DFT results

Formula & Case & Functional & Remark & Result \\
\hline
isolated slab with 8 metal-atom layers built from bulk ferroelectric Pca21 HfO2 in the (101) orientation & polar axis along c, under +1.5% biaxial strain, 1 OH⁻ adsorbed on the positive surface and 1 H⁺ on the negative surface per 37 Å² cell & HSE06 on r2SCAN+rVV10 geometries & this method missed its lab check; sensitive to the arrangement of H; the k-mesh can miss a band edge & ionisation energy (from the bulk band edge, polarization's positive face) 8.43 eV; ionisation energy (from the bulk band edge, polarization's negative face) 6.59 eV \\
a free-standing (011) film of 8 cation layers cut from antipolar orthorhombic (Pbca) Hf0.5Zr0.5O2 & indexed on a 10.0 × 5.2 × 5.1 Å cell, Hf and Zr in alternate planes, bare & one-shot HSE06 on r2SCAN+rVV10 orbitals and geometries & this method missed its lab check; the k-mesh can miss a band edge & ionisation energy (from the bulk band edge, face with the higher vacuum level) 7.69 eV; ionisation energy (from the bulk band edge, face with the lower vacuum level) 7.64 eV \\
isolated slab with 6 metal-atom layers built from bulk ferroelectric Pca21 ZrO2 in the (001) orientation & polar axis c, with 1 × (O added as a peroxide) on each face per 27 Å² cell, faces named by its polarization as cut & one-shot HSE06 on r2SCAN+rVV10 orbitals and geometries & not checked against measurements; the film left that phase as it relaxed, and what it became depends on the search; the k-mesh can miss a band edge & ionisation energy (polarization's positive face) 7.64 eV; ionisation energy (polarization's negative face) 7.76 eV; electron affinity (polarization's positive face) 2.75 eV; electron affinity (polarization's negative face) 2.87 eV; calculated band gap (counting any surface states) 4.89 eV \\
free-standing GeO2(101) thin film (rutile, P42/mnm, 6 cation layers) & (2×1) cell, 2 H2O(ads)/46 Å² on each side & one-shot HSE06 on r2SCAN+rVV10 orbitals and geometries & this method missed its lab check; sensitive to the arrangement of H; the k-mesh can miss a band edge & ionisation energy (from the bulk band edge, mean of both faces) 8.18 eV \\
unsupported (101) nanosheet comprising 6 cationic layers of t-ZrO2 (P42/nmc) & indexed on a 3.6 × 3.6 × 5.2 Å cell, bare, doped with 1 Ti for Zr per 45 Å² cell, dopants in the outermost cation layer & one-shot HSE06 on r2SCAN+rVV10 orbitals and geometries & not checked against measurements; the k-mesh can miss a band edge & ionisation energy (face near the dopants) 7.78 eV; ionisation energy (far face) 7.89 eV; electron affinity (face near the dopants) 2.59 eV; electron affinity (far face) 2.70 eV; calculated band gap (counting any surface states) 5.20 eV \\
substrate-free film of 3 cation planes cut parallel to (110) from a halite-type MgO crystal (Fm-3m) & clean surface & HSE06 on r2SCAN+rVV10 geometries & this method missed its lab check; the k-mesh can miss a band edge & ionisation energy (from the bulk band edge, mean of both faces) 5.45 eV \\
unsupported (101) nanosheet comprising 6 cationic layers of t-HfO2 (P42/nmc) & orientation given for a 3.6 × 3.6 × 5.2 Å bulk cell, uncapped, yttrium doping in the outermost cation plane, 2 Y in place of Hf with 1 oxygen vacancy per 45 Å² cell & r2SCAN+rVV10 & not checked against measurements; the doped film is only metastable; the k-mesh can miss a band edge & ionisation energy (face near the dopants) 6.96 eV; ionisation energy (far face) 7.07 eV; electron affinity (face near the dopants) 2.46 eV; electron affinity (far face) 2.58 eV; calculated band gap (counting any surface states) 4.49 eV \\
a free-standing (101) film of 4 cation layers cut from anatase (I41/amd) TiO2 & in-plane lattice relaxed, with areas as cut, bare & one-shot HSE06 on r2SCAN+rVV10 orbitals and geometries & not checked against measurements; the k-mesh can miss a band edge & ionisation energy (mean of both faces) 8.44 eV \\
free-standing (110) film of 10 cation layers cut from zinc blende (F-43m) ZnO & hkl relative to a 4.5 Å × 4.5 Å × 4.5 Å cell, unpassivated & r2SCAN+rVV10 & the same calculation in HSE06 missed its lab check; the k-mesh can miss a band edge & ionisation energy (from the bulk band edge, mean of both faces) 6.19 eV \\
unsupported (10-10) nanosheet of 6 cation layers taken from the wurtzite polymorph of GaN (P6_3mc) & (2×1) cell, 2 HCl(ads)/33 Å² on each side & r2SCAN+rVV10 & not checked against measurements; sensitive to the arrangement of H; the k-mesh can miss a band edge & ionisation energy (mean of both faces) 7.09 eV; electron affinity (mean of both faces) 5.04 eV; calculated band gap (counting any surface states) 2.05 eV \\
free-standing α-Ga2O3(10-10) slab (corundum, R-3c) with 7 cation layers & hkl relative to a 5.0 Å × 5.0 Å × 13.4 Å cell, unpassivated & one-shot HSE06 on r2SCAN+rVV10 orbitals and geometries & not checked against measurements; the k-mesh can miss a band edge & ionisation energy (mean of both faces) 8.06 eV; electron affinity (mean of both faces) 4.48 eV; calculated band gap (counting any surface states) 3.59 eV \\